Calculated properties

Task: estimate the DFT (r2SCAN) result for an O atom (bonded to 3 In; to 3 In and 1 Zn without the defect; 3.07 Å from the defect) at an O vacancy (charge +2; the missing O was bonded to 1 In and 3 Zn; nearest metals Zn at 2.0 Å, Zn at 2.2 Å, In at 2.4 Å, Zn at 2.7 Å and Zn at 3.3 Å) in amorphous oxide of In and Zn in the atomic ratio 1:2 (remark: such values missed their lab check; a learned potential made the glass; includes a lasting rearrangement of the glass).
Answer: quadrupole coupling C_Q of ¹⁷O 2.19 MHz and field-gradient asymmetry η 0.19

Q: What does optB88-vdW on rev-vdW-DF2 geometries give for an ordered monolayer of the carboxylic acid C13H10O2 (R-COOH → RCOO* + H*, R = biphenyl-4-yl, H* on a surface anion) on bare α-Al2O3(0001) (remark: this kind of calculation missed its lab check)?
A: The packing density with the lowest energy per molecule (out of 2.56, 3.41 and 5.11) is 3.41 molecules/nm².

Task: estimate the harmonic transition-state theory on RPBE//rev-vdW-DF2 result for the reaction SiHBr* → SiH* + Br* on Si-terminated C54-TiSi2(111).
Answer: log10 of the forward rate constant in s⁻¹ (200 °C) 7.2, log10 of the forward rate constant in s⁻¹ (300 °C) 8.2, log10 of the forward rate constant in s⁻¹ (400 °C) 8.9 and log10 of the backward rate constant in s⁻¹ (300 °C, per site at unit coverages) 10.0

Task: estimate the RPBE//r2SCAN+rVV10 result for the reaction Hf* + F* + HI(g) → HfI* + HF(g) at a top Hf atom (originally bonded to already come out onto the surface, 6.3 Å from its site, and has 6 F) on F-covered monoclinic HfO2(-111), 18.3 F atoms/nm² (in a rebuilt form of the surface, 1.31 nm² cell) (remark: not checked against measurements; the surface has many rebuilt forms, and lower ones may exist; the surface is metastable, as it has a lower form).
Answer: reaction energy of the ligand's uptake 0.75 eV

Q: What does DFT (r2SCAN) give for substitutional Si on an Ga site with added H near the amorphous SiO2/amorphous InGaZnO4 interface (2.5 Å into the amorphous InGaZnO4 from interface 1) (remark: one site in one model; this method missed its lab check)?
A: The O-H bond length (charge state +2) is 1.005 Å, the harmonic O-H stretch wavenumber (charge state +2) is 2974 cm-1, the anharmonic O-H stretch wavenumber (charge state +2) is 2536 cm-1, the harmonic O-D stretch wavenumber (charge state +2) is 2165 cm-1 and the anharmonic O-D stretch wavenumber (charge state +2) is 1943 cm-1.

Task: estimate the DFT (PBEsol) result for atomic silicon adsorbed on the Si-terminated (021) surface of ZrSi2 in the C49 structure (ideal cut) (remark: the same calculation in r2SCAN missed its lab check on pure metals' adatoms; a lower path may exist; another, rearranged cut of this plane is lower; this ideal face wouldn't be stable in equilibrium).
Answer: migration barrier (across [100]) 1.44 eV

Task: estimate the CCSD(T)//PBE0-D3(BJ) result for the gas-phase reaction Ta(NEt)(OiPr)3 → Ta(NEt)H(OiPr)2 + Me2CO (remark: not checked against measurements).
Answer: reaction enthalpy at 298 K 205.5 kJ/mol

Q: What does B2GP-PLYP-D3(BJ)//ωB97X-D3(BJ) give for the gas-phase ion-pair formation e⁻ + AlMe2(NHtBu) → AlMe2⁻ + NHtBu⁺ (rearranged) + e⁻ (remark: not checked against measurements)?
A: The thermochemical threshold energy at 0 K is 8.49 eV.

Task: estimate the harmonic transition-state theory on rev-vdW-DF2 result for the H-transfer step from adsorbed CH2CNCH to the Ir(111) surface, CH2CNCH* → CHCNCH* + H* (remark: this method missed its lab check on barriers).
Answer: log10 of the forward rate constant in s⁻¹ (200 °C) 9.6, log10 of the forward rate constant in s⁻¹ (300 °C) 10.2, log10 of the forward rate constant in s⁻¹ (400 °C) 10.6 and log10 of the backward rate constant in s⁻¹ (300 °C, per site at unit coverages) 7.3

Q: What does r2SCAN ΔSCF on r2SCAN+rVV10 geometries give for a Ta atom (bonded to 5 F, and to Ni of the surface) of intact adsorbed TaF5 on bare NiAl (110) substrate (coverage 1.08 per nm²) (remark: not checked against measurements; less sure for a transition metal in a compound)?
A: The core-level Ta 4f7/2 binding-energy shift (relative to Ta bonded to 5 F in gaseous TaF5, after adding the adsorbate-free surface's work function) is -5.32 eV, the initial-state part of the Ta 4f7/2 shift (relative to Ta bonded to 5 F in gaseous TaF5, after adding the adsorbate-free surface's work function) is -1.05 eV and the final-state (screening) part of the Ta 4f7/2 shift (relative to Ta bonded to 5 F in gaseous TaF5, after adding the adsorbate-free surface's work function) is -4.27 eV.

Task: estimate the RPBE ΔSCF on r2SCAN+rVV10 geometries result for a W atom (bonded to O and 4 F) of gaseous tetrafluorooxotungsten (WOF4) (isolated molecule) (remark: its lab check passed, but lacked some of these elements; its calibration, in a metal, may not carry over; functionals disagree widely; less sure for a transition metal in a compound).
Answer: core-level W 4f7/2 binding energy (from the vacuum level, calibrated to one measured line) 44.10 eV

Task: estimate the PBEsol + Landauer transport result for the bcc Mo(110) / 7.1 O atoms per nm² / bcc W(110) junction (listed from the bottom up, strained by up to 0.3%, close-packed rows parallel) (remark: the same calculation in r2SCAN missed its lab check on sharp joins of pure metals; an idealized interface).
Answer: specific resistance 1.08 fΩ m², mean electron reflection probability (incident from the lower Mo) 59.2 %, mean electron reflection probability (incident from the upper W) 45.3 % and Landauer conductance per area 0.4855 ×10¹⁵ S/m²

Task: estimate the r2SCAN-D4//ωB97X-D3(BJ) result for the gas-phase dissociative ionization e⁻ + MoMeCl4 → MoMeCl3⁺ + Cl + 2 e⁻ (remark: not checked against measurements).
Answer: thermochemical threshold energy at 0 K 10.55 eV

Task: estimate the rev-vdW-DF2 result for Si2H6(ads) on clean Co(0001) (coverage 1.19 per nm², reacted: split into Si2H4 (on Co) and 2 × H (on Co), 2 Si-H bonds opened) (remark: the same calculation in r2SCAN+rVV10 missed its lab check; other products may be lower).
Answer: reactive adsorption energy from the gas (negative if exothermic) -3.75 eV

Task: estimate the r2SCAN+rVV10 result for a Cl atom (in Cl3Hf; bonded to Hf; one of 2 alike) of the adsorbed product of the step O-H* + HfCl4 → O-HfCl3* + HCl on hydroxylated monoclinic ZrO2(001), with 7.5 bridging OH per nm² (coverage 0.93 per nm²) (remark: the product may have lower forms).
Answer: bond length Cl-Hf 2.39 Å and height above the adsorbate-free surface's top heavy atom 2.8 Å

Task: estimate the transition-state theory on optB88-vdW//r2SCAN+rVV10 result for (2,4-dimethylpentadienyl)(ethylcyclopentadienyl)ruthenium adsorbed on a full inhibitor layer of pyridine (bound by pyridine → C5H4N* + ½ H2; 4.5 per nm²) on clean (100) surface of TiN (1.78 nm² cell, gas at 10 Pa) (remark: not checked against measurements; with estimated vibrations).
Answer: log10 of the equilibrium fractional coverage by the intact molecule, ignoring reactions (250 °C) -8.2

Task: estimate the DFT (PBEsol) result for the band of the skeletal bend at N bonded to two C and Si (mixed with the skeletal bend at Si bonded to two C, N and O; one mode per cell) at the reacting site after the step O-H* + SiMe2(NMe2)2 → O-SiMe2(NMe2)* + HNMe2 on Q³ α-cristobalite SiO2(101) surface (4.9 SiOH nm⁻²) (1.6 nm² cell) (remark: not checked against measurements; the product may have lower forms; less sure, as it couples to atoms that were held; rough, from few k-points).
Answer: infrared intensity (per cell, summed over both in-plane directions) 64 km/mol

Task: estimate the DFT (r2SCAN) result for V_Zn in InGaZnO4 (IGZO) (#10) (with its cations ordered, in its lowest form at each charge) (remark: not checked against measurements).
Answer: lowest principal value of the elastic dipole (positive if it expands the crystal) (charge -2, Fermi level at the valence band top) -7.8 eV, middle principal value of the elastic dipole (positive if it expands the crystal) (charge -2, Fermi level at the valence band top) 1.0 eV and highest principal value of the elastic dipole (positive if it expands the crystal) (charge -2, Fermi level at the valence band top) 2.9 eV

Q: What does DFT (r2SCAN) give for an O atom (bonded to 2 Ga; 3.01 Å from the defect) at an O vacancy holding one H (charge +1; as H on metal; the missing O was bonded to 4 Ga; nearest metals Ga at 1.8 Å, Ga at 2.1 Å, Ga at 2.2 Å, Ga at 2.3 Å and Ga at 3.4 Å) in Ga2O3 in the amorphous state (remark: such values missed their lab check; a learned potential made the glass)?
A: The quadrupole coupling C_Q of ¹⁷O is -5.60 MHz and the field-gradient asymmetry η is 0.70.

Task: estimate the DFT (r2SCAN) result for an extra O atom in amorphous Ti42Si8N50 (mean over cells) (remark: not checked against measurements; a saddle's energy may be too low, if the glass itself settled; a learned potential made the glass).
Answer: zero-point correction to the activation energy of permeation (from triplet O2 gas) 0.01 eV and zero-point correction to the activation energy of diffusion -0.03 eV

Task: estimate the r2SCAN+rVV10 result for Bi adatom on free-standing 1L 1H-MoS2 with a V_Mo + 3V_S defect complex of adjacent sites, cut from the upper face (where it lands from above, in a periodic sheet of 77 atoms).
Answer: highest filled level relative to the vacuum (on the atom's side) -5.57 eV and lowest empty level relative to the vacuum (on the atom's side) -5.11 eV

Task: estimate the DFT (PBEsol) result for Mo(110) with one in four surface atoms substituted by Zn (remark: the added element's arrangement is assumed).
Answer: work function 4.55 eV

Task: estimate the DFT (r2SCAN) result for the C11b MoSi2(110) / 4 atomic planes of bcc Ta(110) / C11b MoSi2(110) junction (listed from the bottom up, matched at 3:7:3 surface cells, strained by up to 2.1%, each crystal's close-packed rows turned from the last one's by 6° then 6°) (remark: an idealized interface).
Answer: interlayer spacing (between the Ta and the upper MoSi2) 2.33 Å, shortest Ta-Si distance (between the Ta and the upper MoSi2) 2.63 Å and shortest Ta-Mo distance (between the Ta and the upper MoSi2) 2.73 Å

Task: estimate the LC-ωPBE-D3(BJ)/SMD//B3LYP-D4 result for the reaction of the F⁻ anion with the silicon nitride model compound Si(NH2)2F-NHSiH3 to break the Si–N bond under aqueous conditions (no further explicit waters, etchant at 1 mol/L, associative path) (remark: this method missed its lab check; with so few waters the separated reactants lie too high, so the etchant seems too reactive).
Answer: Gibbs energy of the reactant complex relative to the separated reactants (25 °C) 0.8 kJ/mol, Gibbs energy of the first transition state relative to the separated reactants (Si-F forms, 25 °C) 21.6 kJ/mol, Gibbs energy of the intermediate relative to the separated reactants (adduct, 25 °C) -45.9 kJ/mol, Gibbs energy of the second transition state relative to the separated reactants (Si-N breaks, 25 °C) 90.7 kJ/mol and Gibbs energy of the product complex relative to the separated reactants (25 °C) 58.9 kJ/mol

Q: What does DD-r2SCAN give for Tc_Al in AlN (aluminum nitride) (in its lowest form at each charge) (remark: not checked against measurements)?
A: The lowest principal value of the elastic dipole (positive if it expands the crystal) (charge 0) is 1.1 eV, the middle principal value of the elastic dipole (positive if it expands the crystal) (charge 0) is 9.4 eV and the highest principal value of the elastic dipole (positive if it expands the crystal) (charge 0) is 9.4 eV.

Task: estimate the r2SCAN molecular dynamics result for one impact of a neutral 25 eV H atom on bare Cu(111) surface (incident along the normal, on a line that passes 0.71 Å from Cu at the top and 1.90 Å from Cu at the top, slab at 0 K, depths below the host's highest atom, negative above it) (remark: the slab is thin for this impact; one trajectory, not a mean; leaves out the loss to the electrons, which may be larger).
Answer: depth of the projectile (at 26.6 fs) 10.69 Å

Q: What does DD-PBE0 give for missing oxygen atom in amorphous In-Ga-Zn oxide with In, Ga and Zn in the atomic ratio 4:2:3 (Fermi level at the conduction band minimum, against ½O2) (remark: a learned potential made the glass; not checked against measurements; some of its traps are shallow in r2SCAN, and may ionise in a larger cell)?
A: The standard deviation over sites of the formation energy (charge 0) is 0.34 eV.

Task: estimate the PBE0-D3(BJ)//ωB97X-D3(BJ) result for gaseous GaCl3(PMe3) (name: trichloro(trimethylphosphine)gallium) (remark: not checked against measurements).
Answer: vertical ionization energy 9.57 eV, adiabatic ionization energy 8.94 eV, adiabatic electron affinity 0.59 eV and anion vertical detachment energy 2.36 eV

Q: What does ωB97M-V//r2SCAN+rVV10 give for aniline adsorbed on amorphous TiO2 with 4.1 OH per nm² (1.46 nm² cell) (remark: not checked against measurements; one patch of a glass that a learned potential made)?
A: The molecular adsorption energy (negative if bound) is -1.37 eV.

Q: What does rev-vdW-DF2 give for scission of surface-bound CH2CO into surface-bound CH2 and CO on W(110) (remark: not checked against measurements)?
A: The reaction energy (each species adsorbed separately) is -0.12 eV.

Task: estimate the DFT (r2SCAN) result for an O atom (bonded to 3 In; 1.77 Å from the defect) at interstitial H (charge +1; as a hydroxyl; nearest metals Ga at 2.4 Å, In at 2.6 Å, In at 2.6 Å, In at 2.9 Å and In at 3.2 Å) in amorphous oxide of In and Ga in the atomic ratio 1:1 (remark: such values missed their lab check; a learned potential made the glass).
Answer: quadrupole coupling C_Q of ¹⁷O 4.33 MHz and field-gradient asymmetry η 0.76

Q: What does hybrid DFT (HSE06) give for Re on Hf's site beside a vacancy of S in free-standing monolayer 1T-HfS2 (remark: such sites, shapes and spins missed their lab check)?
A: The net spin moment (charge 0) is 1 μB, the distance from the Re atom to its nearest neighbour, S (charge 0) is 2.38 Å, the Bader charge of the Re atom (charge 0) is 0.87 e, the net spin moment (charge -1) is 0.0 μB, the distance from the Re atom to its nearest neighbour, S (charge -1) is 2.36 Å and the Bader charge of the Re atom (charge -1) is 0.67 e.